First-principles data

LAK run on tetragonal MgPt₂Al [No. 123] finished: formation energy = -1.01 eV per atom
rMS-RPBEl run on monoclinic Ce₂IrGe [No. 11] (remark: doubtful: it includes the strain energy of another functional's geometry) finished: formation energy = -0.74 eV per atom
MS2 run on trigonal PbTeWO₆ [No. 143] (remark: doubtful: it includes the strain energy of another functional's geometry) finished: formation energy = -1.56 eV per atom
LDA run on Sn2PbCdSe4 [Cmmm] (remark: doubtful: it includes the strain energy of another functional's geometry) finished: formation energy = -0.44 eV per atom
PET-OMAD-S (machine-learned potential) run on Ti5Ga3 [Cmmm] finished: formation energy = -0.41 eV per atom
rMS-RPBEl run on trigonal Al₃PAs₂ [No. 164] finished: formation energy = -0.26 eV per atom
r2SCAN run on Mn4CoIr7Al4 [P-43m] (remark: doubtful: it includes the strain energy of another functional's geometry) finished: formation energy = -0.73 eV per atom
revTPSS run on monoclinic Na₆ZnSn₂ [No. 12] (remark: doubtful: it includes the strain energy of another functional's geometry) finished: formation energy = -0.17 eV per atom
rev-vdW-DF2 run on trigonal ZrTa₂S₂Se₄ [No. 156] finished: formation energy = -1.03 eV per atom
MACE-MPA-0 (machine-learned potential) run on tetragonal Ni₃Mo₂Al [No. 123] finished: formation energy = -0.20 eV per atom
PBEsol run on tetragonal Fe₂Pt₅Ni₂Si [No. 123] (remark: doubtful) finished: formation energy = -0.04 eV per atom
PET-OMAD-S (machine-learned potential) run on trigonal TaSn₂PtS₈ [No. 156] (remark: doubtful: it includes the strain energy of another functional's geometry) finished: formation energy = -0.57 eV per atom
r²SCAN+D4 run on trigonal In₃GaTe₄ [No. 156] finished: formation energy = -0.43 eV per atom
PBEsol run on trigonal ScGaAlN₃ [No. 156] finished: formation energy = -1.17 eV per atom
HSE06 run on tetragonal Ni₄AgAl₅ [No. 123] (remark: doubtful: it includes the strain energy of another functional's geometry) finished: formation energy = -0.61 eV per atom
r2SCAN run on MoRh2Ga [I4/mmm] finished: formation energy = -0.34 eV per atom
vdW-DF2 run on orthorhombic Ba₂Sr₂LiZn [No. 38] (remark: doubtful: it includes the strain energy of another functional's geometry) finished: formation energy = -0.09 eV per atom
PET-OMat-S+D3(BJ) (machine-learned potential) run on In3GaTe2Se2 [R3m] finished: formation energy = -0.36 eV per atom
SCAN+rVV10 run on monoclinic In₅Ga₃As₈ [No. 6] (remark: doubtful: it includes the strain energy of another functional's geometry) finished: formation energy = -0.29 eV per atom
LDA run on Cd2Sn2Se3Te [P4mm] (remark: doubtful: it includes the strain energy of another functional's geometry) finished: formation energy = -0.36 eV per atom
RPA@r²SCAN run on cubic nickel monoaluminide [No. 198] finished: formation energy = -0.57 eV per atom; vs experiment: NiAl (Pm-3m): formation enthalpy = -118 kJ/mol
PBEsol run on tetragonal BaCa₂GaO₄F [No. 140] finished: formation energy = -2.92 eV per atom
PBEsol run on Nb2Ir3Zn [P4/mmm] finished: formation energy = -0.45 eV per atom
HSE06 run on orthorhombic silver aluminum diselenide [No. 72] (remark: doubtful: it relaxed to a cell whose proportions differ from the given one's by over 8%) finished: formation energy = -0.72 eV per atom
PBEsol run on triclinic BaLi₂GeSSe₃ [No. 1] (remark: doubtful: it relaxed to a cell whose proportions differ from the given one's by over 8%) finished: formation energy = -1.19 eV per atom
LDA run on Fe7Mo6 [R-3m] (remark: doubtful: it includes the strain energy of another functional's geometry) finished: formation energy = -0.13 eV per atom
rev-vdW-DF2 run on trigonal As₂NbTe₃ [No. 164] finished: formation energy = 0.14 eV per atom
r2SCAN run on Y3Rh2CuIn3 [P-62m] finished: formation energy = -0.75 eV per atom
rSCAN run on rhombohedral Pb₃Ge₅ [No. 160] (remark: doubtful: it includes the strain energy of another functional's geometry) finished: formation energy = 0.20 eV per atom
r2SCAN run on rhombohedral Cd₂ScBiO₆ [No. 146] finished: formation energy = -1.83 eV per atom
r2SCAN run on monoclinic Sr₂Mg₂SiSn [No. 11] finished: formation energy = -0.56 eV per atom
LDA run on tetragonal copper(I) vanadate [No. 121] (remark: doubtful: it includes the strain energy of another functional's geometry) finished: formation energy = -1.40 eV per atom